Computed values

According to rev-vdW-DF2, SnC [P63/mmc] has a volume of 20.9 Å³ per atom.
At the PET-OMat-S (machine-learned potential) level, tetragonal Sr2CdTeS6 [No. 87] shows a volume of 25.7 Å³ per atom.
At the r2SCAN level, orthorhombic vanadium titanium germanide (VTiGe2) [No. 59] (in the HfTiGe2 lattice) (remark: doubtful) shows a magnetic moment of 0.20 μB per atom.
At the PBE level, calcite-type NaNO3 (-0.75% biaxial strain parallel to (0001)) shows a calculated band gap of 3.00 eV.